transition-state theory on optB88-vdW//r2SCAN+rVV10 predicts that the reaction MoO2(acac)2 → MoO(acac)2* + O* (MoO2(acac)2 = bis(acetylacetonato)dioxomolybdenum) on clean Ru(0001) surface (in-plane cell area 1.57 nm², pressure of the gas 10 Pa) (remark: r2SCAN+rVV10 missed its lab check on sticking probabilities; a bond of the adsorbed molecule is much longer than in the gas; an unconfirmed saddle; with estimated vibrations) has a log10(k/s⁻¹) from the adsorbed state at 250 °C of 12.4.
transition-state theory on optB88-vdW//r2SCAN+rVV10 predicts that the reaction Si-H* + Hf(NEtMe)4 → Si-NEtMe* + HfH(NEtMe)3 (Hf(NEtMe)4 = tetrakis(ethylmethylamido)hafnium) on H-covered Si0.5Ge0.5(100)-(2×1) in which both atoms of every dimer carry one H each (in-plane cell area 1.22 nm², pressure of the gas 10 Pa) (remark: r2SCAN+rVV10 missed its lab check on sticking probabilities; a lower path may exist; crowded by its periodic images; one random arrangement of the alloy; with estimated vibrations) has a log10(k/s⁻¹) from the adsorbed state at 250 °C of 4.2.